Calculated properties

| Compound | System | Theory | Remark | Result |
|---|---|---|---|---|
| clean (0001) surface of ruthenium | reaction Ti(NMe2)4 → C8H23N4Ti* + H* (by C-H scission; Ti(NMe2)4 = tetrakis(dimethylamido)titanium) at a full inhibitor layer of (dimethylamino)trimethylsilane (bound by SiMe3(NMe2) → SiC5H14N* + ½ H2; 1.9 per nm²), less one molecule per cell,, 1.57 nm² cell, gas at 10 Pa | transition-state theory on r²SCAN+rVV10 | not checked against measurements; an unconfirmed saddle; the inhibitors move aside, over an unknown barrier; with estimated vibrations | log10 of the reverse rate constant in s⁻¹ (250 °C) 3.1; log10 of the reaction probability per collision (250 °C) 0.0 |
| clean (110) surface of tungsten | reaction HfCp(NMe2)3 → C11H22HfN3* + H* (by C-H scission; HfCp(NMe2)3 = (cyclopentadienyl)tris(dimethylamido)hafnium) at a full inhibitor layer of 2,2,6,6-tetramethyl-3,5-heptanedione (enol) (bound by Hthd → C11H19O2* + ½ H2; 1.3 per nm²), 1.48 nm² cell, gas at 10 Pa | transition-state theory on rev-vdW-DF2//r²SCAN+rVV10 | not checked against measurements; a product has no bond to the surface, and might desorb; with estimated vibrations | log10 of the reverse rate constant in s⁻¹ (250 °C) 9.4 |
| bare TiN(100) | reaction Ru(dmbd)(CO)3 → Ru(dmbd)(CO)2* + CO* (Ru(dmbd)(CO)3 = tricarbonyl(2,3-dimethylbutadiene)ruthenium) at a full inhibitor layer of pyridine (bound by pyridine → C5H4N* + ½ H2; 4.5 per nm²), less one molecule per cell,, 1.78 nm² cell, gas at 10 Pa | transition-state theory on r²SCAN+rVV10 | not checked against measurements; with estimated vibrations | log10 of the reverse rate constant in s⁻¹ (250 °C) 5.0 |